DFT (PBEsol) run on cubic Zr3TaN (space group Pm-3m) finished: E_form = -0.7 eV/atom